Calculated properties

* Mg3Y3RhPd2 (10-10) [P-62m], film 19.0 angstroms in thickness: r2SCAN+D3(BJ)-ATM density of states within about 0.2 eV of the Fermi level 0.694 states/eV per atom
* Th2Ge (101) [I4/mcm], film 6.9 angstroms in thickness: r2SCAN+rVV10 density of states within about 0.2 eV of the Fermi level 1.063 states/eV per atom
* Y3C [R-3m], (11-20) surface, 3.5 Å film: HSE06 density of states within about 0.2 eV of the Fermi level 0.560 states/eV per atom
* Ti2Pd3Ag (101) [P4/mmm], film 11.0 angstroms in thickness: HSE06 density of states within about 0.2 eV of the Fermi level 0.478 states/eV per atom
* Nb8Sn [I4/mmm]: PBEsol density of states within about 0.2 eV of the Fermi level 1.095 states/eV per atom, shear modulus (Hill average) 39.04 GPa, Young's modulus (Hill average) 108.9 GPa, elastic constant C11 210.4 GPa, elastic constant C12 164.5 GPa, elastic constant C13 138.7 GPa
* YGeBi (001) [Cmcm], film 12.4 angstroms in thickness: r2SCAN density of states within about 0.2 eV of the Fermi level 0.471 states/eV per atom
* Au3Cu (110) [Pmmm], film 4.1 angstroms in thickness: vdW-DF-cx density of states within about 0.2 eV of the Fermi level 0.316 states/eV per atom
* TlSe-type In0.5Ga0.5Se (100), film 12.2 angstroms in thickness: LDA density of states within about 0.2 eV of the Fermi level 0.157 states/eV per atom
* SrAuBi2, slab model of the (100) surface, slab thickness of about 7 Å, indexed in the ordered cell, Sr atoms nearest the surface replaced with Eu: r2SCAN (remark: doubtful) density of states within about 0.2 eV of the Fermi level 0.671 states/eV per atom
* MgZrNi2, slab model of the (010) surface, ~10 Å thick, indexed on the ordered crystal's axes: PBEsol density of states within about 0.2 eV of the Fermi level 0.815 states/eV per atom
* In2Sn7 [P-31m]: HSE06 density of states within about 0.2 eV of the Fermi level 0.410 states/eV per atom
* CrAl3, (0001) film, about 9 Å thick: PBEsol density of states within about 0.2 eV of the Fermi level 0.535 states/eV per atom, spin polarisation near the Fermi level 17.30 %, largest spin moment on one atom 2.184 μB
* HfTi2V2N5 (110) [I4/mmm], film 8.5 angstroms in thickness: TM density of states within about 0.2 eV of the Fermi level 0.540 states/eV per atom
* WCrFeAl [F-43m], (110) surface, 6.2 Å film: HSEsol density of states within about 0.2 eV of the Fermi level 0.331 states/eV per atom, spin polarisation near the Fermi level 1.42 %, largest spin moment on one atom 3.423 μB
* Fe3Co4, slab model of the (001) surface, ~10 Å thick ({100} of the parent cubic lattice), outermost Co replaced by Mn: WC density of states within about 0.2 eV of the Fermi level 0.495 states/eV per atom, spin polarisation near the Fermi level -27.17 %, largest spin moment on one atom 3.885 μB
* Ba3Cu2O5 [Immm]: HSE06 density of states within about 0.2 eV of the Fermi level 0.143 states/eV per atom
* Fe2NiAs (100) [I4/mmm], film 3.5 angstroms in thickness: r2SCAN density of states within about 0.2 eV of the Fermi level 0.546 states/eV per atom, spin polarisation near the Fermi level -36.52 %, largest spin moment on one atom 3.163 μB
* Ca2Ag (100) [I4/mmm], film 9.2 angstroms in thickness: r2SCAN+SOC (remark: doubtful) density of states within about 0.2 eV of the Fermi level 0.830 states/eV per atom
* TiNbAl (11-20) [P6_3/mmc], film 9.2 angstroms in thickness: PBEsol density of states within about 0.2 eV of the Fermi level 1.001 states/eV per atom
* Y3GaSi3 [Imm2]: HSE06 density of states within about 0.2 eV of the Fermi level 0.303 states/eV per atom
* HfTi2Se, slab model of the (110) surface, slab thickness of about 10 Å, indexed in the ordered cell, Ti atoms nearest the surface replaced with Mo: r2SCAN density of states within about 0.2 eV of the Fermi level 0.716 states/eV per atom
* Pd4CuSn [C2/m], (010) surface, 17.2 Å film: HSE06 density of states within about 0.2 eV of the Fermi level 0.323 states/eV per atom
* Sc2ZrN3, slab model of the (001) surface, ~10 Å thick ({110} of the parent cubic lattice), outermost Sc replaced by In: r2SCAN density of states within about 0.2 eV of the Fermi level 0.209 states/eV per atom
* Sr3Mg2 [P4/mmm]: BLYP density of states within about 0.2 eV of the Fermi level 0.991 states/eV per atom
* Ir4Rh3 [I4/mmm], (001) surface, 13.3 Å film: LDA density of states within about 0.2 eV of the Fermi level 1.093 states/eV per atom
* YCu4 (001) [I4/mmm], film 4.4 angstroms in thickness: HISS (remark: doubtful) density of states within about 0.2 eV of the Fermi level 0.420 states/eV per atom
* Pu2Ni2Sn [P4/mbm]: PBEsol (remark: not the ground state) density of states within about 0.2 eV of the Fermi level 3.093 states/eV per atom, spin polarisation near the Fermi level 83.21 %, largest spin moment on one atom 4.632 μB
* Sr3Mg2Au3Sn [Amm2]: HSE12s (remark: doubtful) density of states within about 0.2 eV of the Fermi level 0.511 states/eV per atom
* Mg2LaPd (001) [Cmcm], film 12.4 angstroms in thickness: r2SCAN+SOC density of states within about 0.2 eV of the Fermi level 0.441 states/eV per atom
* Nb3Al2 [P4/mbm], (100) surface, 13.9 Å film: HSE12s density of states within about 0.2 eV of the Fermi level 0.522 states/eV per atom
* LuPb2 [I4/mmm]: r2SCAN+rVV10+SOC density of states within about 0.2 eV of the Fermi level 0.828 states/eV per atom, mean Fermi velocity 5.929 10⁵ m/s
* Au2SnBi (11-20) [P-6m2], film 8.9 angstroms in thickness: PBEsol density of states within about 0.2 eV of the Fermi level 0.440 states/eV per atom